Simulation summary

[r²SCAN+U] Na₂TlUCl₆ (R3, No. 146): nearest-neighbour bond length d(Na–Cl) = 2.75 Å, nearest-neighbour bond length d(U–Cl) = 2.78 Å, nearest-neighbour bond length d(Tl–Cl) = 3.13 Å
[r²SCAN+rVV10] La₆TeBr₈ (R3̄, No. 148): nearest-neighbour bond length d(La–Br) = 2.99 Å, nearest-neighbour bond length d(La–Te) = 3.12 Å
[DFT (r2SCAN)] Y₃ZnIn₂ (P3̄m1, No. 164): nearest-neighbour bond length d(Y–In) = 3.13 Å, nearest-neighbour bond length d(Y–Zn) = 3.16 Å
[DFT (r2SCAN)] EuFe2B6 (Immm): minimum B–B interatomic distance = 1.73 Å, nearest-neighbour bond length d(Fe–B) = 2.09 Å, nearest-neighbour bond length d(Eu–B) = 2.77 Å
[DFT (r2SCAN)] Na₃AgZr₂Se₆ (C2/m, No. 12): nearest-neighbour bond length d(Zr–Se) = 2.70 Å, nearest-neighbour bond length d(Na–Se) = 2.88 Å, nearest-neighbour bond length d(Ag–Se) = 2.89 Å
[DFT (r2SCAN)] Tl₃B₃S₁₀ (P1̄, No. 2): nearest-neighbour bond length d(B–S) = 1.91 Å, nearest-neighbour bond length d(Tl–S) = 3.14 Å
[r²SCAN+rVV10] BaIn₂P₂ (P6₃/mmc, No. 194): nearest-neighbour bond length d(In–P) = 2.65 Å, nearest-neighbour bond length d(Ba–P) = 3.20 Å
[DFT (r2SCAN)] RbLiSeO₄ (P6₃, No. 173): nearest-neighbour bond length d(Se–O) = 1.64 Å, nearest-neighbour bond length d(Li–O) = 1.94 Å, nearest-neighbour bond length d(Rb–O) = 2.96 Å
[DFT (r2SCAN)] L12 Mn₃Sb: minimum Mn–Mn interatomic distance = 2.84 Å, nearest-neighbour bond length d(Mn–Sb) = 2.84 Å
[DFT (r2SCAN)] Zr2TcIr (Fm-3m): nearest-neighbour bond length d(Zr–Ir) = 2.84 Å, nearest-neighbour bond length d(Zr–Tc) = 2.84 Å
[r²SCAN+U] V₅F₁₁ (P2₁/c, No. 14): nearest-neighbour bond length d(V–F) = 1.89 Å
[DFT (r2SCAN)] Ba₂YTiO₆ (Fm3̄m, No. 225): nearest-neighbour bond length d(Ti–O) = 1.96 Å, nearest-neighbour bond length d(Y–O) = 2.23 Å, nearest-neighbour bond length d(Ba–O) = 2.97 Å
[DFT (r2SCAN)] Ti3Mo3Ga2 (R32): nearest-neighbour bond length d(Ti–Mo) = 2.49 Å, nearest-neighbour bond length d(Ti–Ga) = 2.73 Å
[DFT (r2SCAN)] Mg₄Rh₂AlSi (P6̄m2, No. 187): nearest-neighbour bond length d(Rh–Al) = 2.43 Å, nearest-neighbour bond length d(Rh–Si) = 2.43 Å, nearest-neighbour bond length d(Mg–Rh) = 2.84 Å, minimum Mg–Mg interatomic distance = 2.85 Å
[r²SCAN+rVV10] La3GeSe2 (Immm): nearest-neighbour bond length d(La–Ge) = 3.03 Å, nearest-neighbour bond length d(La–Se) = 3.07 Å
[DFT (r2SCAN)] Cu₂(SO₄)₃ (R3̄, No. 148): nearest-neighbour bond length d(S–O) = 1.47 Å, nearest-neighbour bond length d(Cu–O) = 1.95 Å